DFT results

When CdZn<sub>2</sub>SSe<sub>2</sub> (space group No. 8) (uniaxial strain ε = +2% along [100]) is calculated with r2SCAN+D3(BJ)-ATM, the mean electronic relative permittivity is 6.182 and the long-wavelength refractive index (mean over directions) is 2.486. When Ga<sub>3</sub>AlP<sub>2</sub>As<sub>2</sub> (space group No. 160) ((11-20) plane strained biaxially by +2%) is calculated with DFT-r2SCAN (remark: doubtful), the mean electronic relative permittivity is 9.884 and the long-wavelength refractive index (mean over directions) is 3.144. We ran DFT-PBEsol on ScIn<sub>2</sub>N<sub>3</sub> (space group No. 44) (remark: doubtful) and found that its mean electronic relative permittivity is 7.196 and its long-wavelength refractive index (mean over directions) is 2.683. We ran DFT-r2SCAN on Rb<sub>2</sub>PdSeS (space group No. 12) and found that its mean electronic relative permittivity is 5.411 and its long-wavelength refractive index (mean over directions) is 2.326. We ran DFT-r2SCAN on CaZrGeO<sub>5</sub> (space group No. 15) (ε<sub>biax</sub> = +1.6% in the (001) plane, all other strains zero) and found that its mean electronic relative permittivity is 3.600 and its long-wavelength refractive index (mean over directions) is 1.897. We ran r2SCAN+D3(BJ)-ATM on BaBePH (space group No. 156) and found that its mean electronic relative permittivity is 8.005 and its long-wavelength refractive index (mean over directions) is 2.829. We ran DFT-r2SCAN on HfSiS<sub>4</sub> (space group No. 141) and found that its mean electronic relative permittivity is 7.539, its long-wavelength refractive index (mean over directions) is 2.746 and its birefringence (extraordinary less ordinary index) is 0.234. We ran DFT (LDA) on MgHfO<sub>3</sub> (space group No. 148) and found that its mean electronic relative permittivity is 3.960, its long-wavelength refractive index (mean over directions) is 1.990 and its birefringence (extraordinary less ordinary index) is -0.151. We ran DFT-PBEsol on Be<sub>3</sub>HgS<sub>3</sub>Se (space group No. 156) (remark: doubtful) and found that its mean electronic relative permittivity is 6.638 and its long-wavelength refractive index (mean over directions) is 2.576. We ran SOGGA on BeZn<sub>5</sub>Se<sub>6</sub> (space group No. 156) and found that its mean electronic relative permittivity is 7.072, its long-wavelength refractive index (mean over directions) is 2.659 and its birefringence (extraordinary less ordinary index) is 0.038. When BaSr<sub>2</sub>BPO<sub>3</sub> (space group No. 186) is calculated with r2SCAN+D3(BJ), the mean electronic relative permittivity is 4.478, the long-wavelength refractive index (mean over directions) is 2.116 and the birefringence (extraordinary less ordinary index) is -0.088. We ran DFT-r2SCAN on NaRa<sub>2</sub>O<sub>6</sub>Br (space group No. 225) (in the unit cell of NaRa<sub>2</sub>O<sub>6</sub>I) (remark: doubtful) and found that its mean electronic relative permittivity is 3.631 and its long-wavelength refractive index (mean over directions) is 1.906. We ran DFT-PBEsol on La2Au2S5O (space group P1) (remark: doubtful) and found that its mean electronic relative permittivity is 10.41 and its long-wavelength refractive index (mean over directions) is 3.226. As measured, BaSnO3 (Pm-3m) has an electronic permittivity of 3.39 (single crystal, 298 K, melt-grown, ellipsometry) and a refractive index of 2.07. We ran AK13 on cubic BaSnO<sub>3</sub> (space group No. 221) and found that its mean electronic relative permittivity is 4.183, its long-wavelength refractive index (mean over directions) is 2.045 and its birefringence (extraordinary less ordinary index) is 0.000. When NaTlSeTe (space group No. 24) is calculated with DFT-PBEsol (remark: doubtful), the mean electronic relative permittivity is 7.787 and the long-wavelength refractive index (mean over directions) is 2.791. We ran DFT-PBEsol on SrNbNO<sub>2</sub> (space group No. 99) (remark: doubtful) and found that its mean electronic relative permittivity is 5.748, its long-wavelength refractive index (mean over directions) is 2.397 and its birefringence (extraordinary less ordinary index) is 0.102. We ran DFT-r2SCAN on Cs<sub>2</sub>OsO<sub>2</sub>F<sub>4</sub> (space group No. 12) and found that its mean electronic relative permittivity is 2.614 and its long-wavelength refractive index (mean over directions) is 1.617. Measurements on unstrained SiO2 (amorphous) find an electronic permittivity of 2.1. Measurements on unstrained SiO2 (amorphous, fused silica) find a refractive index of 1.45 (visible). When SiO<sub>2</sub> (space group No. 72) (uniaxial strain ε = -2.4% along [100]) is calculated with r2SCAN+D4, the mean electronic relative permittivity is 2.380 and the long-wavelength refractive index (mean over directions) is 1.543. We ran DFT-PBEsol on Na3Sr3AsSb2 (space group P-62m) (at 6 GPa) (remark: doubtful) and found that its mean electronic relative permittivity is 9.405 and its long-wavelength refractive index (mean over directions) is 3.067. We ran r2SCAN+D3(BJ)-ATM on CaGa<sub>2</sub>TiO<sub>6</sub> (space group No. 146) and found that its mean electronic relative permittivity is 4.500, its long-wavelength refractive index (mean over directions) is 2.121 and its birefringence (extraordinary less ordinary index) is -0.077. We ran DFT-PBEsol on LiCu2VS4 (space group P-42m) (remark: doubtful) and found that its mean electronic relative permittivity is 5.726 and its long-wavelength refractive index (mean over directions) is 2.393. We ran N12 on Rb<sub>2</sub>I<sub>2</sub>BrCl (space group No. 2) (periodic 2/2 multilayer) and found that its mean electronic relative permittivity is 3.205 and its long-wavelength refractive index (mean over directions) is 1.790. We ran DFT-r2SCAN on orthorhombic BaGa2SeSTe2 (space group Ama2) and found that its mean electronic relative permittivity is 6.037 and its long-wavelength refractive index (mean over directions) is 2.457. We ran DFT-r2SCAN on RbScTe2 (space group R3m) and found that its mean electronic relative permittivity is 6.858 and its long-wavelength refractive index (mean over directions) is 2.619.